Calculated properties

Mg2RuIrZn2 (Cm), 2 + 2 superlattice | PBEsol | average nearest-neighbor distance around Ir (CN = 12) 2.745 angstrom | average nearest-neighbor distance around Ru (CN = 12) 2.751 angstrom
TiIr$_{2}$ (C2/m) | r2SCAN | average nearest-neighbor distance around Ir (CN = 12) 2.737 angstrom
Mn2Ir5Rh5 (Pmmm), 1 + 1 superlattice | PBEsol | average nearest-neighbor distance around Ir (CN = 12) 2.673 angstrom
IrCo4 (C2/m) | PBEsol | average nearest-neighbor distance around Ir (CN = 12) 2.537 angstrom